Calculated properties

## 4H-silicon carbide [P6₃mc], point defect Ruᵢ, 4H polytype, charge -1, spin 1/2, about C1 symmetry, nucleus: C with 4 Si at 1.85 to 1.89 Å, 4.7 Å from the atom with the most spin
r2SCAN on HSE06 geometries results
integrated spin magnetization in the atom's Voronoi volume: 0.022 electrons

## ferroelectric orthorhombic hafnia, point defect Sr_Hf, charge -1, spin 1/2, about C1 symmetry, nucleus: Hf with 7 O at 2.01 to 2.32 Å, 2.08 Å from the atom with the most spin
DD-PBE0 on HSE06 geometries results
remark: this charge is never the stable one; the electron may be partly the host's own
integrated spin magnetization in the atom's Voronoi volume: -0.011 electrons

## beta-silicon nitride, point defect Tc_Si, charge -2, spin 1/2, about C1 symmetry, nucleus: Si with 4 N at 1.65 to 1.78 Å, 2.6 Å from the atom with the most spin
r2SCAN on HSE06 geometries results
integrated spin magnetization in the atom's Voronoi volume: -0.009 electrons

## hafnon (hafnium orthosilicate), point defect Cu_Hf, charge -1, spin 1, about C2v symmetry, nucleus: Cu with 6 O at 1.99 to 2.18 Å, part of the defect and with the most spin
PBEsol on HSE06 geometries results
integrated spin magnetization in the atom's Voronoi volume: 0.941 electrons

## GaP (gallium(III) phosphide), point defect Ge_P, charge 0, spin 1/2, about C1 symmetry, nucleus: P with 4 Ga at 2.35 to 2.37 Å, 3.91 Å from the atom with the most spin
HSE06 results
remark: sensitive to the k-mesh
integrated spin magnetization in the atom's Voronoi volume: 0.049 electrons
s contribution to the site's PAW-sphere spin magnetisation: 0.002 electrons
p-orbital spin population in the atom's PAW sphere: 0.029 electrons
atomic d spin population ρ_d (PAW sphere): 0.001 electrons

## ordered Hf₀.₅Zr₀.₅O₂ [Pc], Vac_O–Si_Hf pair, polar orthorhombic phase, Hf and Zr in alternate (001) planes, charge -1, spin 1/2, on the O site with 2 Hf and 1 Zr at a mean 2.11 Å, about C1 symmetry, nucleus: Hf with 6 O at 2.01 to 2.28 Å, 3.29 Å from the atom with the most spin
PBEsol on HSE06 geometries results
integrated spin magnetization in the atom's Voronoi volume: 0.058 electrons

## diamond (carbon), point defect Ni_C, charge -1, spin 3/2, about Td symmetry, nucleus: C with 4 C at 1.54 to 1.55 Å, 2.95 Å from the atom with the most spin, mean of 12 alike
r2SCAN on HSE06 geometries results
integrated spin magnetization in the atom's Voronoi volume: 0.011 electrons

## InP (indium(III) phosphide), P_In–Mg_In pair, charge 0, spin 1/2, about C1 symmetry, nucleus: P with 3 In at 2.56 to 2.57 Å and 1 P at 2.64 Å, with the most spin
HSE06 results
integrated spin magnetization in the atom's Voronoi volume: 0.372 electrons
s contribution to the site's PAW-sphere spin magnetisation: 0.040 electrons
p-orbital spin population in the atom's PAW sphere: 0.178 electrons
atomic d spin population ρ_d (PAW sphere): 0.002 electrons

## hexagonal lanthana, Hᵢ–Y_La pair, charge 0, spin 1/2, about Cs symmetry, nucleus: Y with 7 O at 2.24 to 2.74 Å, part of the defect, 4.8 Å from the atom with the most spin
r2SCAN on HSE06 geometries results
remark: this charge is never the stable one
integrated spin magnetization in the atom's Voronoi volume: 0.003 electrons

## alpha-quartz silicon dioxide [P3₂21], Liᵢ–B_Si pair, charge -1, spin 1/2, about C1 symmetry, nucleus: Si with 4 O at 1.66 to 1.75 Å and 1 Li at 2.60 Å, with the most spin
DD-PBE0 on HSE06 geometries results
remark: this charge is never the stable one
integrated spin magnetization in the atom's Voronoi volume: 0.414 electrons

## bixbyite yttria, point defect Al_Y, charge -1, spin 1/2, on the Y site with 6 O at a mean 2.28 Å, about C1 symmetry, nucleus: Y with 6 O at 2.22 to 2.47 Å, 3.77 Å from the atom with the most spin
DD-PBE0 on HSE06 geometries results
integrated spin magnetization in the atom's Voronoi volume: 0.186 electrons

## Si (silicon), Te_Si–S_Si pair, charge +1, spin 1/2, about Cs symmetry, nucleus: Si with 4 Si at 2.35 to 2.36 Å, 3.85 Å from the atom with the most spin, mean of 2 alike
PBEsol on HSE06 geometries results
remark: probably depends on the cell's size; sensitive to the k-mesh
integrated spin magnetization in the atom's Voronoi volume: 0.008 electrons